First-principles data

Compound	System	Theory	Remark	Solution energy (taking up corundum and H2O and giving off monoclinic ZrO2) [eV per Al]	Change on doping in the vacuum-level step (face near the dopants minus far face) [eV]
a free-standing (001) film of 6 cation layers cut from monoclinic (P21/c) ZrO2	2×1 cell, bare, doped with 1 Al for Zr and 1 interstitial H per 54 Å² cell, dopants in the outermost cation layer	r2SCAN+rVV10	not checked against measurements; includes a lasting rearrangement of the host	-0.820	-0.62